formula  space group  system  method  remark  result
gas-phase ligand-exchange reaction WH(O)Cl3 + AlH3 → WH2(O)Cl2 + AlH2Cl  -  -  ωB97M-V//ωB97X-D3(BJ) (ωB97X-V for some structures)  -  Eckart tunneling factor at the highest transition state (100 °C) 1; Eckart tunneling factor at the highest transition state (200 °C) 1; Eckart tunneling factor at the highest transition state (300 °C) 1; Eckart tunneling factor at the highest transition state (400 °C) 1
free-standing Hf0.5Zr0.5O2 slab (parent phase: tetragonal P42/nmc, orientation: (101), cation layers: 6)  -  3.6 × 3.6 × 5.2 Å cell for indexing, Hf and Zr alternating by plane, bare, 1 Be replacing Hf and 1 V_O per 45 Å² cell, dopants in the middle layers of the film  one-shot HSE06 on r2SCAN+rVV10 orbitals and geometries  not checked against measurements; the doped film is only metastable; the k-mesh can miss a band edge  ionisation energy (face with the higher vacuum level) 7.89 eV; ionisation energy (face with the lower vacuum level) 7.51 eV; electron affinity (face with the higher vacuum level) 2.44 eV; electron affinity (face with the lower vacuum level) 2.07 eV; calculated band gap (counting any surface states) 5.44 eV
aqueous-phase oxidation of Si(GeH3)2F-GeH3 (a cluster representing SiGe) at the Si-Ge bond by the HO2⁻ ion  -  3 more waters included explicitly, 1 mol dm⁻³ etchant, oxidation proceeds stepwise  ωB97M-V/SMD//B3LYP-D4  this method missed its lab check; another of the molecules may react from a side branch more easily; ωB97M-V's barriers for Ge and SiGe are far above those from measured etch rates  Gibbs energy barrier at 25 °C (largest rise from the reactants or any minimum reached first) 32.0 kJ/mol; log10 of the Eyring rate per bond in s⁻¹ (25 °C, 1 mol/L of etchant) 7.2
fluorinated α-Al2O3(1-102), with 8.2 terminal F and 8.2 bridging F per nm²  -  surface F atom (bonded to Al, and to Hf of the adsorbate; 0.1 Å below the adsorbate-free surface's top heavy atom; F-Al 1.75 Å, F-adsorbate Hf 2.12 Å) beside reacted HfCl4 (split into Cl3Hf (on F) and Cl (on Al)), coverage 0.82 per nm²  r2SCAN on r2SCAN+rVV10 geometries  the surface is metastable, as it has a lower form; other products may be lower  Bader charge of F (ground state) -0.81 e; Bader charge of F (with the core hole, counting its charge) -0.02 e
gaseous c-C3F6  -  name: hexafluorocyclopropane  G0W0@ωB97X-D3(BJ)//ωB97X-D3(BJ)  not checked against measurements  binding energy of occupied level 7 (counted from the highest, with levels of like energy grouped) 20.1 eV; binding energy of occupied level 8 (counted from the highest, with levels of like energy grouped) 21.5 eV; binding energy of occupied level 9 (counted from the highest, with levels of like energy grouped) 23.1 eV; binding energy of occupied level 10 (counted from the highest, with levels of like energy grouped) 29.1 eV; binding energy of occupied level 11 (counted from the highest, with levels of like energy grouped) 39.1 eV; binding energy of occupied level 12 (counted from the highest, with levels of like energy grouped) 40.7 eV
wurtzite aluminum nitride  P63mc, #186  Os-for-Al substitution (OsAl), charge +2, spin 1/2, about Cs symmetry, nucleus: Os with 4 N at 1.87 to 2.01 Å, part of the defect and with the most spin  HSE  transition-metal guests' couplings missed their lab check; much of the isotropic part may be the PAW potential's error; the PAW potential made test molecules' isotropic parts too large; the orbital term is left out, and may be large; the isotropic part lacks core polarization; in a test radical the isotropic part was over 25% off the all-electron value  principal ¹⁸⁹Os hyperfine value (smallest in size) -166 MHz; principal ¹⁸⁹Os hyperfine value (middle in size) -173 MHz; principal ¹⁸⁹Os hyperfine value (largest in size) -386 MHz
α-quartz SiO2(10-10) surface with 7.6 vicinal Si-OH groups per nm²  -  etch step (*O)2SiF2 + HF(g) → (*O)SiF3 + *OH (HF breaking the Si-O back bond; once the site has reacted with 1 HF), 1.31 nm² surface cell  HSE06-D3(BJ)//r2SCAN+rVV10 with a CCSD(T) cluster correction  not checked against measurements  adsorption energy before reaction (negative if bound) -0.70 eV; reaction energy (from the separated reactants to the product) -0.23 eV
reaction Ru(EtCp)(dmpd)* + O* → Ru(CH3C(CH)CHC(CH2)CH3)(EtCp)* + OH* on Ru(10-15) precovered with 5.9 O per nm²  -  1.69 nm² cell, dmpd: 2,4-dimethylpentadienyl  harmonic transition-state theory on RPBE//rev-vdW-DF2  the layer rearranges into a higher form than its reference, and a lower one may exist; the barrier may be far too high, as the path may not begin at the reactant's lowest pose; the search may have missed a lower arrangement of the layer; may be too fast, as any rise to the separated fragments isn't counted  log10 of the forward rate constant in s⁻¹ (200 °C, per site at unit coverages) -14.8; log10 of the forward rate constant in s⁻¹ (300 °C, per site at unit coverages) -10.0; log10 of the forward rate constant in s⁻¹ (400 °C, per site at unit coverages) -6.6